First-principles data

crystal, case, theory, remark, result
In_2 cluster on Mo(110) with a 1/2 ML (2×1) O overlayer in threefold hollows, "minimum-energy configuration found, non-reacted with the surface", RPBE, the same calculation in r2SCAN+rVV10 missed its lab check, binding energy per atom against isolated adatoms (positive if bound) 0.02 eV; energy to detach one atom as an isolated adatom 0.03 eV; binding energy per atom against free atoms (positive if bound) 2.06 eV
Re ad-cluster of 3 atoms on Cu(100), "minimum-energy configuration found, non-reacted with the surface", PBEsol, the same calculation in r2SCAN+rVV10 missed its lab check, binding energy per atom against isolated adatoms (positive if bound) 1.88 eV; energy to detach one atom as an isolated adatom 2.47 eV; energy per atom relative to the bulk metal 2.95 eV; binding energy per atom against free atoms (positive if bound) 5.83 eV